Al$_{2}$GeSe [Pna2$_{1}$, No. 33], cadmium-for-aluminum substitution
functional: r2SCAN, against HSE06's band edges
Cd acceptor binding energy measured from the VBM: 0.68 eV
deepest defect transition level, from the nearer of the VBM and CBM: 0.68 eV